Calculated properties

According to PBEsol on HSE06 geometries, the tellurium-platinum pair (Te_Si–Pt_Si) in diamond cubic Si (charge +1, spin 1/2, about Cs symmetry, nucleus: Pt with 3 Si at 2.32 to 2.33 Å and 1 Te at 2.59 Å, part of the defect and with the most spin) (remark: transition-metal guests' couplings missed their lab check; much of the isotropic part may be the PAW potential's error; the orbital term is left out, and may be large) has an isotropic hfcc for ¹⁹⁵Pt of -62.9 MHz.